Computed values

With r²SCAN shifted to the HSE06 gap, we obtain for PmYNb2O8 (space group No. 82) a long-wavelength refractive index of 2.07, an ε_inf of 4.31, a real part of the complex refractive index at 589 nm of 2.12, a birefringence Δn at long wavelengths of 0.076, a birefringence Δn at 589 nm of 0.083 and a constringence of 38.
With r²SCAN+rVV10 shifted to the HSE06 gap, we obtain for Cs3At2Br (space group No. 164) a long-wavelength refractive index of 1.73, an ε_inf of 3.01, a real part of the complex refractive index at 589 nm of 1.78, a birefringence Δn at long wavelengths of 0.005, a birefringence Δn at 589 nm of 0.006 and a constringence of 24.
Calculations on AgScSe2 (space group No. 160) with r²SCAN shifted to the HSE06 gap yield a long-wavelength refractive index of 2.78, an ε_inf of 7.75, a real part of the complex refractive index at 589 nm of 3.18, a birefringence Δn at long wavelengths of 0.065, a birefringence Δn at 589 nm of 0.036 and a direct absorption edge (α = 1 μm⁻¹) of 2.57 eV.
Calculations on BaAg2F4 (space group No. 88) with r²SCAN shifted to the HSE06 gap yield a long-wavelength refractive index of 1.68, an ε_inf of 2.81, a real part of the complex refractive index at 589 nm of 1.70, a birefringence Δn at long wavelengths of 0.030, a birefringence Δn at 589 nm of 0.030 and a constringence of 35.
Calculations on Ra2PuSnO6 (space group No. 225) with r²SCAN shifted to the HSE06 gap yield a long-wavelength refractive index of 1.97, an ε_inf of 3.87, a real part of the complex refractive index at 589 nm of 2.00, a constringence of 41, a direct absorption edge (α = 1 μm⁻¹) of 3.60 eV and a calculated absorption threshold measured from the band-gap energy of 0.29 eV.
With r²SCAN shifted to the HSE06 gap, we obtain for CsCuF6 (space group No. 166) a long-wavelength refractive index of 1.85, an ε_inf of 3.41, a real part of the complex refractive index at 589 nm of 1.99, a birefringence Δn at long wavelengths of 0.050, a birefringence Δn at 589 nm of 0.069 and a constringence of 6.6.
With r²SCAN shifted to the HSE06 gap, we obtain for NbB5O10 (space group No. 14) a long-wavelength refractive index of 1.63, an ε_inf of 2.65, a real part of the complex refractive index at 589 nm of 1.65, a birefringence Δn at long wavelengths of 0.057, a birefringence Δn at 589 nm of 0.062 and a constringence of 40.
Calculations on K3Li2VF8 (space group P-3m1) with r²SCAN+U shifted to the HSE06 gap yield a long-wavelength refractive index of 1.42, an ε_inf of 2.00, a real part of the complex refractive index at 589 nm of 1.42, a birefringence Δn at long wavelengths of 0.003, a birefringence Δn at 589 nm of 0.003 and a constringence of 84.
Calculations on MgPaBr6 (space group No. 12) with r²SCAN+rVV10 shifted to the HSE06 gap yield a long-wavelength refractive index of 1.84, an ε_inf of 3.37, a real part of the complex refractive index at 589 nm of 1.87, a birefringence Δn at long wavelengths of 0.053, a birefringence Δn at 589 nm of 0.060 and a constringence of 36.
Calculations on RbLaSe2 (space group No. 194) with r²SCAN+rVV10 shifted to the HSE06 gap yield a long-wavelength refractive index of 2.22, an ε_inf of 4.94, a real part of the complex refractive index at 589 nm of 2.36, a birefringence Δn at long wavelengths of 0.110, a birefringence Δn at 589 nm of 0.144 and a constringence of 11.
Calculations on TlHg2AlBr4 (space group P1) with r²SCAN+rVV10 shifted to the HSE06 gap yield a long-wavelength refractive index of 2.24, an ε_inf of 5.00, a real part of the complex refractive index at 589 nm of 2.43, a birefringence Δn at long wavelengths of 0.179, a birefringence Δn at 589 nm of 0.314 and a direct absorption edge (α = 1 μm⁻¹) of 2.73 eV.
Calculations on Ba3ZnSi2 (space group No. 14) with r²SCAN shifted to the HSE06 gap yield a long-wavelength refractive index of 3.48, an ε_inf of 12.1, a real part of the complex refractive index at 589 nm of 3.54, a birefringence Δn at long wavelengths of 0.453, a birefringence Δn at 589 nm of 0.060 and a direct absorption edge (α = 1 μm⁻¹) of 0.95 eV.
Calculations on CaZn2Si2O7·H2O (space group Aea2) with r²SCAN shifted to the HSE06 gap yield a long-wavelength refractive index of 1.65, an ε_inf of 2.71, a real part of the complex refractive index at 589 nm of 1.66, a birefringence Δn at long wavelengths of 0.007, a birefringence Δn at 589 nm of 0.007 and a constringence of 63. In the lab, CaZn2Si2O7(H2O) (junitoite) shows a refractive index of 1.664 (at 589 nm).
With r²SCAN+rVV10 shifted to the HSE06 gap, we obtain for Cs2KYbBr6 (space group Fm-3m) a long-wavelength refractive index of 1.66, an ε_inf of 2.77, a real part of the complex refractive index at 589 nm of 1.71, a constringence of 13, a direct absorption edge (α = 1 μm⁻¹) of 2.84 eV and a calculated absorption threshold measured from the band-gap energy of 0.00 eV.
With r²SCAN shifted to the HSE06 gap, we obtain for CsNpBS4 (space group P21/m) a long-wavelength refractive index of 2.47, an ε_inf of 6.12, a real part of the complex refractive index at 589 nm of 2.57, a birefringence Δn at long wavelengths of 0.297, a birefringence Δn at 589 nm of 0.508 and a direct absorption edge (α = 1 μm⁻¹) of 1.63 eV.
With r²SCAN shifted to the HSE06 gap, we obtain for CsRbCdF4 (space group I4mm) a long-wavelength refractive index of 1.50, an ε_inf of 2.25, a real part of the complex refractive index at 589 nm of 1.51, a birefringence Δn at long wavelengths of 0.005, a birefringence Δn at 589 nm of 0.005 and a constringence of 77.
With r²SCAN+U shifted to the HSE06 gap, we obtain for Mg6FeO8 (space group Fm-3m) a long-wavelength refractive index of 1.87, an ε_inf of 3.51, a real part of the complex refractive index at 589 nm of 1.92, a constringence of 22, a direct absorption edge (α = 1 μm⁻¹) of 4.13 eV and a calculated absorption threshold measured from the band-gap energy of 0.74 eV.
With r²SCAN shifted to the HSE06 gap, we obtain for MgIrF6 (space group No. 149) a long-wavelength refractive index of 1.65, an ε_inf of 2.72, a real part of the complex refractive index at 589 nm of 1.70, a birefringence Δn at long wavelengths of 0.033, a birefringence Δn at 589 nm of 0.015 and a direct absorption edge (α = 1 μm⁻¹) of 2.18 eV.
Calculations on Na2PtS2 (space group No. 36) with r²SCAN shifted to the HSE06 gap yield a long-wavelength refractive index of 2.39, an ε_inf of 5.70, a real part of the complex refractive index at 589 nm of 2.57, a birefringence Δn at long wavelengths of 0.529, a birefringence Δn at 589 nm of 0.651 and a direct absorption edge (α = 1 μm⁻¹) of 2.92 eV.
With r²SCAN shifted to the HSE06 gap, we obtain for Tl2Cu3PdF12 (space group No. 5) a long-wavelength refractive index of 1.81, an ε_inf of 3.29, a real part of the complex refractive index at 589 nm of 1.92, a birefringence Δn at long wavelengths of 0.123, a birefringence Δn at 589 nm of 0.206 and a constringence of 8.1.
Calculations on Cu2AuF6 (space group No. 15) with r²SCAN shifted to the HSE06 gap yield a long-wavelength refractive index of 1.79, an ε_inf of 3.20, a real part of the complex refractive index at 589 nm of 1.91, a birefringence Δn at long wavelengths of 0.314, a birefringence Δn at 589 nm of 0.434 and a constringence of 6.0.
Calculations on C11H8BrN3O (space group No. 2) with r²SCAN+rVV10 shifted to the HSE06 gap yield a long-wavelength refractive index of 1.87, an ε_inf of 3.49, a real part of the complex refractive index at 589 nm of 1.94, a birefringence Δn at long wavelengths of 0.522, a birefringence Δn at 589 nm of 0.610 and a constringence of 15.
Calculations on C14H8N2 (space group No. 14) with r²SCAN+rVV10 shifted to the HSE06 gap yield a long-wavelength refractive index of 1.97, an ε_inf of 3.86, a real part of the complex refractive index at 589 nm of 2.10, a birefringence Δn at long wavelengths of 0.794, a birefringence Δn at 589 nm of 0.995 and a constringence of 8.4.
With r²SCAN+rVV10 shifted to the HSE06 gap, we obtain for AgIrBr4 (space group C2/m) a long-wavelength refractive index of 2.34, an ε_inf of 5.45, a real part of the complex refractive index at 589 nm of 2.51, a birefringence Δn at long wavelengths of 0.084, a birefringence Δn at 589 nm of 0.113 and a direct absorption edge (α = 1 μm⁻¹) of 2.51 eV.